Calculated properties

* (100) SrCuIn3 surface (#107), 9.0 Å film: DFT-HSE06 (remark: doubtful: it includes the strain energy of another functional's geometry) surface energy 0.73 J/m²
* (001) TiPdAu2 surface (#59), 9.9 Å film: PET-OMat-S (machine-learned potential) surface energy 1.22 J/m²
* (10-11) Y2Se3 surface (#167), 8.8 Å film: DFT-PBEsol surface energy 0.28 J/m²
* (110) L21 TaCo2Ga surface, 8.3 Å film: PET-OMat-S (machine-learned potential) surface energy 1.91 J/m²
* (101) BaMn2Bi2 surface (#139), 4.3 Å film: DFT-r2SCAN (remark: not the ground state) surface energy 0.52 J/m²
* (010) CsK2Cl3 surface (#71), 6.6 Å film: PET-MAD-S 1.6 (machine-learned potential) surface energy 0.11 J/m²
* (010) K2HOBr surface (#11), 4.2 Å film: r2SCAN+D3(BJ)-ATM surface energy 0.33 J/m²
* (10-11) PtPd3Cu3 surface (#148), 11.0 Å film: DFT-PBEsol surface energy 2.04 J/m²